Al6BP7 [R3m], As substituting for P (site 4 of 7), 1 in 21 / BEEF-vdW / theoretical largest gap near EF: 1.112 eV / theoretical highest occupied to lowest unoccupied eigenvalue gap: 1.112 eV
(010) orthorhombic Hg3Zn2SeTe4 surface [Imm2], 4.4 Å thick layer / DFT (PBEsol) / theoretical band gap: 1.24 eV
triclinic Ti5CrC2N4 [P1], neutral Ti monovacancy (V_Ti) (site 1 of 5), supercell of 24 atoms / HSE06 hybrid DFT / electronic DOS in a window of about ±0.4 eV centered on the Fermi energy: 0.147 states/eV per atom / spin polarization near the Fermi level: -3.59 % / cell spin magnetic moment: 4.907 μB / max. atomic spin moment ms: 2.512 μB
Ag3In2Sn2 [C2/m] / DFT (PBEsol) / θD^el: 131.8 K
hexagonal CaY2Ag6 [P6/mmm], neutral Y on the Ag site (Y_Ag), supercell of 27 atoms / r2SCAN+D3(BJ)-ATM / electronic DOS in a window of about ±0.4 eV centered on the Fermi energy: 0.602 states/eV per atom
CsGaH4 [Pnma], (100) surface, 9.9 Å film / HSE06 hybrid DFT (remark: doubtful: the cells may differ in a second way, such as a distortion that only some of them made, so their differences needn't come from the stated change) / surface formation energy: 0.11 J m-2
Hf3Zr3C4N2 [P-3m1], B substituting for N, 1 in 6 / r2SCAN meta-GGA / electronic DOS in a window of about ±0.4 eV centered on the Fermi energy: 0.162 states/eV per atom
(111) cubic Ti6Sn2O surface [Fm-3m], 4.8 Å thick layer / r2SCAN+D3(BJ) / surface formation energy: 2.03 J m-2
tetragonal Hf4Pd [I4/mmm], substitutional Mo on the Hf site (Mo_Hf) (13-fold site), 1 of 20 replaced / r2SCAN meta-GGA / lattice parameter a: 3.168 angstrom / c lattice constant: 20.18 angstrom / ⟨dNN⟩ (dopant site, 13-fold coordination): 3.085 angstrom / relative change in volume per atom: -1.425 %
trigonal In2GaSe2S [P3m1], substitutional Br on the Se site (Br_Se) (site 2 of 4), 1 of 16 replaced / r2SCAN+D3(BJ) (remark: doubtful: the moment doesn't fit the electron count, so bands are partly filled on this k-mesh) / theoretical largest gap near EF: 0.454 eV / theoretical highest occupied to lowest unoccupied eigenvalue gap: 0.000 eV
Ba2IrCuS6 [I4/m] / r2SCAN meta-GGA / theoretical band gap: 0.20 eV
(100) tetragonal InGaAs2 surface [P-4m2], 6.2 Å thick layer / HISS / theoretical band gap: 0.97 eV; vs lab value: Ga0.5In0.5As (alloy, F-43m): band gap = 0.72 eV (polycrystal, 300 K, direct, n = 5e16 to 2.5e18 cm-3, photoconductivity)
tetragonal ScV2Ga4 [I4/mmm] / PET-OMAD-S (machine-learned potential) / formation energy from the elements: -0.47 eV per atom
titanite-type CaGe2O5 [C2/c], P substituting for Ge (6-fold site), 1 in 8 / HSE06 hybrid DFT / theoretical highest occupied to lowest unoccupied eigenvalue gap: 0.000 eV
tetragonal BaSr3Sb2O [I4mm] / HLE16 / orientationally averaged effective hole mass (harmonic average): 0.416 m_e
Ni3Cu3S8 [R-3m], Au substituting for Cu (6-fold site), 1 in 6 / HSEsol / electronic DOS in a window of about ±0.4 eV centered on the Fermi energy: 0.465 states/eV per atom